a C dangling bond (backed by three Si) with added SH near the interface of SiO2 on the polar faces of 4H-SiC, 1.0 Å into the 4H-SiC from interface 2, the C face, (000-1), of 4H-SiC against SiO2
functional: DFT-HSE06
remark: one site in one model; a lower structure may be missing; a nearby site is lower; a lower state of another sort isn't counted; its depth differs with its charge; this method missed its lab check
thermodynamic transition level ε(+1/0) relative to the 4H-SiC valence band maximum: 0.23 eV

SiH3SiH2 adsorbed on Mo(321) precovered with 3.6 N(CH3)2 per nm², 1.11 nm² cell
functional: rev-vdW-DF2
remark: this method missed its lab check on clean surfaces; an adsorbed state may be short-lived; an adsorbate has partly split
ΔΔE_ads vs. clean surface (positive = weaker binding): 2.55 eV

rutile SnO2 [P42/mnm], Cr on Sn's site, charge 0, spin 1, about D2h symmetry, nucleus: Sn with 6 O at 2.05 to 2.08 Å, 3.16 Å from the atom with the most spin, mean of 2 alike
functional: PBEsol on HSE06 geometries
spin density integrated over the atom's Voronoi cell: 0.012 electrons

Hf$_{0.5}$Zr$_{0.5}$O$_2$, orthorhombic, space group Pbcn (No. 60), Hf$_{16}$Zr$_{16}$O$_{64}$ SQS supercell, one configuration, matched to the polar phase's (011) plane at +3% biaxial strain, own lowest-energy orientation
functional: HSE06 on r2SCAN+rVV10 geometries
remark: not checked against measurements
calculated bandgap: 5.98 eV

zinc-blende Si$_{0.5}$Ge$_{0.5}$, Zn$_{\mathrm{Si}}$, an ordered alloy, charge -1, spin 1/2, about Cs symmetry, nucleus: Ge with 3 Si at 2.38 to 2.41 Å and 1 Zn at 2.39 Å, 3.93 Å from the atom with the most spin, mean of 2 alike
functional: DFT-HSE06
remark: probably depends on the cell's size; the isotropic part lacks core polarization
a$_{iso}$(⁷³Ge): -3.91 MHz
uniaxial part (A∥ − A$_{iso}$)/2 of the Ge-73 hyperfine tensor: -1.83 MHz

hydroxylated monoclinic HfO2(-111), with 2.3 terminal OH and 2.3 bridging OH per nm², surface Hf atom (bonded to 6 O, and to O of the adsorbate; 1.5 Å below the adsorbate-free surface's top heavy atom) beside the adsorbed product of the step O-H* + O-MoO2Cl* → (O)2MoO2* + HCl (earlier: MoO2Cl2 binds at O-H and loses Cl as HCl), coverage 0.76 per nm²
functional: PBEsol ΔSCF on r2SCAN+rVV10 geometries
remark: its lab check passed, but had no case like this; the product may have lower forms; less sure for a transition metal in a compound
ΔE$_B$(Hf 4f7/2) relative to the substrate line: 0.08 eV

In-Zn-O in the amorphous phase (In:Zn at. ratio 5:1), O atom (bonded to 3 In and 1 Zn; 3.99 Å from the defect) at an O vacancy (charge 0; the missing O was bonded to 3 In; nearest metals In at 1.8 Å, In at 1.9 Å, In at 2.2 Å, Zn at 3.4 Å and Zn at 3.5 Å)
functional: DFT-r2SCAN
remark: such values missed their lab check; a learned potential made the glass; it may ionize in a larger cell; includes a lasting rearrangement of the glass; the sign means little, as η is near 1
¹⁷O quadrupolar coupling constant C_Q: -2.72 MHz
EFG asymmetry parameter η: 0.92

a-InGaZnO (In:Ga:Zn = 2:1:1), O atom (of those within 4 Å) whose 1s level changes most at an O vacancy holding one H (charge -1; with two electrons trapped on metals)
functional: LAK on r2SCAN geometries
remark: such values missed their lab check; a learned potential made the glass; most sites may ionize in a larger cell; some sites aren't minima in HSE06; some sites include a lasting rearrangement of the glass; most sites are probably less stable than at charge +1
¹⁷O NQCC magnitude abs(C_Q), averaged over the 5 sites where it is bonded to 3 In: 4.94 MHz
mean abs(C_Q) of ¹⁷O bonded to 3 In and 1 Zn (3 sites): 1.97 MHz
⟨abs(C_Q)⟩ of ¹⁷O over 5 sites bonded to 1 In, 1 Ga and 1 Zn: 4.05 MHz

the aqueous conversion of [Cu(CN)2(H2O)]⁻ (T-shaped, singlet, ligand bound by 2 C) to [Cu(CN)2(H2O)2]⁻ (seesaw, singlet, ligand bound by 2 C), balanced by liquid water; ligand, in any protonation state: cyanide
functional: LC-ωPBE-D3(BJ)/SMD//B3LYP-D4 with no outer waters
remark: not checked against measurements
standard Gibbs energy difference (products − reactants) at 25 °C: 13.9 kJ mol⁻¹

wet-etch step in which aqueous HF$_2$⁻ breaks the Ge-O bond of the GeO$_2$ cluster model Ge(OH)$_3$-OGe(OH)$_3$, etchant at 1 mol/L, no additional explicit waters, associative path
functional: ωB97M-V/SMD//B3LYP-D4
remark: this method missed its lab check; the vibrations don't confirm a saddle; with so few waters the separated reactants lie too high, so the etchant seems too reactive
electronic energy of TS2 (Ge-O bond cleavage and H transfer) relative to the separated reactants: -38.3 kJ mol⁻¹

freestanding rutile-type GeO$_2$ (P42/mnm) nanosheet with (110) faces and a thickness of 4 cation layers, 2×1 cell, 1 × (3 O replaced by 2 N) on each face per 36 Å² cell
functional: r2SCAN+rVV10
remark: not checked against measurements
tensile surface stress along the 5.75 Å in-plane lattice vector (compression negative): -0.24 N/m
tension-positive surface stress at right angles to the cell's 5.75 Å side: 3.29 N/m
absolute value of the shear surface stress τ$_{xy}$ with x parallel to the 5.75 Å lattice vector: 0.65 N/m

reaction Ni(iPr-dad)2* → Ni(CH3CH(CH3)NCHCHNC(CH3)CH3)(iPr-dad)* + H* on Al/Ni-terminated NiAl(110) precovered with 8.5 H per nm², 1.64 nm² cell, iPr-dad: 1,4-diisopropyl-1,4-diazabutadiene
functional: optB88-vdW//rev-vdW-DF2
remark: the same calculation in rev-vdW-DF2 missed its lab check on clean surfaces' barriers; any barrier to entering the layer is left out
transition-state energy relative to the gas-phase reactant: -0.44 eV

the gas-phase dissociative electron attachment e⁻ + AlMe3(thf) → AlMe2(thf)⁻ (as loosely held pieces) + CH3, thf: tetrahydrofuran
functional: CCSD(T)//ωB97X-D3(BJ)
remark: not checked against measurements
E$_{th}$ (thermochemical, 0 K): 3.30 eV

amorphous InGaZnO4 (cooled at 3 K/ps), O atom (neighbours Ga at 1.93 Å (which has 4 O), Zn at 1.93 Å (4 O), In at 2.10 Å (5 O), Zn at 2.34 Å (5 O); H at 2.04 Å; 1.78 Å from the defect) at an O vacancy with one H 3.7 Å away (charge -1; as H on metal; the missing O was bonded to 1 In, 1 Ga and 2 Zn; the metals nearest to the vacant site are Ga at 1.2 Å, Ga at 1.7 Å, Ga at 2.8 Å, Zn at 3.0 Å and In at 3.3 Å)
functional: DFT-r2SCAN
remark: such values missed their lab check; a learned potential made the glass; it may ionize in a larger cell; metals trap two of the electrons, and in HSE06 such forms are almost never as stable as charge +1
¹⁷O quadrupolar coupling constant C_Q: 3.96 MHz
EFG asymmetry parameter η: 0.67

amorphous Ga-Zn oxide (Ga:Zn = 1:2), O atom (bonded to 3 Ga; 2.93 Å from the defect) at an O vacancy holding one H (charge -1; as H on metal; the missing O was bonded to 1 Ga and 3 Zn; nearest metals Ga at 1.7 Å, Zn at 1.9 Å, Zn at 2.1 Å, Zn at 2.3 Å and Ga at 3.5 Å)
functional: DFT-r2SCAN
remark: not checked against measurements; a learned potential made the glass; metals trap two of the electrons, and in HSE06 such forms are almost never as stable as charge +1; without the cell's charged background, about 0.2 eV higher per unit of positive charge; with the core hole its sign may differ
initial-state O 1s core-level binding energy shift relative to the O average in the defect-free film: 0.38 eV
O 1s binding energy shift in the initial-state approximation, relative to the same atom without the defect: -0.48 eV

nitrided SiO2 on Si0.75Ge0.25(110) strained to Si, Si atom (bonded to 2 Si at 2.35 to 2.37 Å and 1 Ge at 2.42 Å; 0.0 Å from the defect's centre; 0.6 Å into the Si0.75Ge0.25 from the interface) at a Si dangling bond (backed by two Si and one Ge) (charge -1; 0.6 Å into the Si0.75Ge0.25 from the interface) in a stack
functional: PBEsol ΔSCF on HSE06 geometries
remark: atoms' shifts narrowly missed their lab check; one small model of the interface; the frozen core made Si's shifts 12% too large in test molecules
shift in the silicon 2p core-electron binding energy from its mean inside the pristine Si$_{0.75}$Ge$_{0.25}$: -1.20 eV
initial-state term of the Si 2p XPS chemical shift, measured from the mean peak position within the Si$_{0.75}$Ge$_{0.25}$ layer of the defect-free model: -1.27 eV
Si 2p core-level shift due to final-state screening, measured from the interior average of the Si$_{0.75}$Ge$_{0.25}$ with the defect absent: 0.07 eV

surface step Ti(CH$_3$)Cl$_3$* → TiCl$_3$* + CH$_3$* on Si-terminated C54-TiSi$_2$(111) with a preadsorbed Ti coverage of 17.6 nm⁻², supercell area of 1.36 nm²
functional: harmonic transition-state theory on rev-vdW-DF2
remark: this method missed its lab check on clean surfaces' barriers; may be too fast, as any rise to the separated fragments isn't counted
log₁₀ of the surface reaction probability per collision from the gas phase at 300 °C: 0.0

amorphous indium gallium magnesium oxide (In:Ga:Mg = 1:1:1 in atomic ratio) with interstitial hydrogen
functional: HSE06 (relaxed in HSE06)
remark: a learned potential made the glass; not checked against measurements; in r2SCAN it would probably ionise first at some sites
σ(E$_a$,min) over sites for a single metal-to-metal H hop, q = -1: 0.31 eV

cubic Al$_3$Sc (scandium trialuminide) [Pm-3m], L1_2 structure, at 8 GPa hydrostatic pressure, uniaxial tension along [100], other stresses relaxed, stress and strain measured from the pressurized state
functional: RPBE
remark: past the first instability in r2SCAN
tensile stress (true) at 32.5% extension: 23.4 GPa
tensile stress (true) at 35% extension: 23.3 GPa
tensile stress (true) at 37.5% extension: 23.4 GPa
tensile stress (true) at 40% extension: 23.6 GPa
tensile stress (true) at 42.5% extension: 23.8 GPa
tensile stress (true) at 45% extension: 23.9 GPa

clean (111) surface of iridium, F atom (bonded to Ir of the surface) of the adsorbed product of the step WF6 → WF5* + F*, surface concentration Γ = 0.98 nm⁻²
functional: RPBE ΔSCF on r2SCAN+rVV10 geometries
remark: its lab check passed, but had no case like this; the product may have lower forms
F 1s binding energy (referenced to the Fermi level, calibrated to one measured line): 681.87 eV

homogeneous gas-phase protolytic reaction between Ta(CH$_3$)(NH$_2$)$_2$Cl$_2$ and NH$_3$ producing Ta(NH$_2$)$_3$Cl$_2$ and CH$_4$
functional: transition-state theory with Eckart tunneling on ωB97M-V//ωB97X-D3(BJ)
remark: this method missed its lab check on rates
decadic logarithm of the reaction rate constant in cm³ per molecule per second at 100 °C in the high-pressure limit: -20.6
decadic logarithm of the reaction rate constant in cm³ per molecule per second at 200 °C in the high-pressure limit: -19.4
decadic logarithm of the reaction rate constant in cm³ per molecule per second at 300 °C in the high-pressure limit: -18.6
decadic logarithm of the reaction rate constant in cm³ per molecule per second at 400 °C in the high-pressure limit: -17.9

ordered Hf$_{0.5}$Zr$_{0.5}$O$_2$ [Pc], W$_{\mathrm{Hf}}$-H$_{\mathrm{i}}$ complex, total spin moment of 1 μB in the +2 charge state and 2 μB in the +1 charge state, with a metastable structure in the +2 charge state
functional: HISS
remark: the pair isn't bound at some charges; such values missed their lab check
emission bandwidth at 0 K for electron capture by a center of charge +2: 0.58 eV

beta-Si3N4 [P63/m], Mg on Si's site next to P on Si's site, charge 0, spin 1/2, about C1 symmetry, nucleus: N with 3 Si at 1.74 to 1.77 Å, 2.81 Å from the atom with the most spin
functional: DFT-HSE06
¹⁴N isotropic hyperfine coupling constant: 7.33 MHz
¹⁴N dipolar HFCC A$_{dip}$ (A∥ = A$_{iso}$ + 2A_dip): 5.93 MHz
¹⁴N nuclear quadrupole coupling constant: -1.34 MHz
EFG asymmetry parameter η: 0.10
spin density integrated over the atom's Voronoi cell: 0.103 electrons
site-projected net spin of s character (PAW sphere): 0.004 electrons

vertically stacked bilayer of HfSSe over HfSe$_2$ (HfSSe ordered S-Hf-Se from below) at the midway point between AbC AbC and AbC BcA stacking, bottom-up stacking notation, uppercase anions, strained into a commensurate 1×1 cell
functional: rev-vdW-DF2
remark: not checked against measurements; sensitive to the choice of valence shells
relative energy with respect to AbC AbC stacking: 27.99 meV per unit cell
vdW gap d$_{vdW}$ (atomic plane to atomic plane): 3.151 Å